Simulation summary

According to PET-OMAD-S (machine-learned potential), ordered Zr0.5Ti0.5Si(100) [No. 11] (5.1 Å film) has a γ_surf of 1.93 J/m².

According to DFT (r2SCAN), ordered Ta0.5Nb0.5N(100) [No. 44] (7.3 Å film) (remark: doubtful: it includes the strain energy of another functional's geometry) has a γ_surf of 3.34 J/m².

At the r2SCAN+SOC level, PTaC2(11-20) [No. 160] (15.2 Å film) (remark: doubtful: it includes the strain energy of another functional's geometry) shows a γ_surf of 0.73 J/m².

At the PET-OMAD-S (machine-learned potential) level, ordered Hf0.5Zr0.5O2(100) [No. 59] (7.1 Å film) shows a γ_surf of 1.14 J/m².

At the MACE-MPA-0 (machine-learned potential) level, Ni2Cu3(001) [No. 12] (8.0 Å film) shows a γ_surf of 2.19 J/m².

At the DFT (r2SCAN) level, NiCu(110) [No. 12] (7.1 Å film) (remark: doubtful: it includes the strain energy of another functional's geometry) shows a γ_surf of 2.23 J/m².

At the SevenNet-l3i5 (machine-learned potential) level, the (11-20) surface of In2PSb [R3m] (8.8 Å film) shows a γ_surf of 0.34 J/m².

At the DFT (PBE) level, the (001) surface of Mo2C [Pbcn] (5.2 Å film) (remark: doubtful: it includes the strain energy of another functional's geometry) shows a γ_surf of 3.29 J/m².